non-resonant production of the Sn⁺/H⁻ ion pair by electron impact on gaseous SnH
functional: B2GP-PLYP-D3(BJ)//ωB97X-D3(BJ)
remark: not checked against measurements
E_th (thermochemical, 0 K): 9.00 eV

the gas-phase dissociative ionization e⁻ + In(NH2)3 → In(NH2)2⁺ + NH2 + 2 e⁻
functional: CCSD(T)//ωB97X-D3(BJ)
remark: not checked against measurements
E_th (thermochemical, 0 K): 9.78 eV

gas-phase electron-impact dissociative ionization HfH3(SH) + e⁻ → H⁺ + HfH2(SH) + 2e⁻
functional: ωB97M-V//ωB97X-D3(BJ)
remark: not checked against measurements
E_th (thermochemical, 0 K): 16.83 eV

reaction InH(NH2)2(g) + e⁻ → In(NH2)2⁺(g) + H(g) + 2e⁻
functional: PBE0-D3(BJ)//ωB97X-D3(BJ)
remark: not checked against measurements
E_th (thermochemical, 0 K): 9.54 eV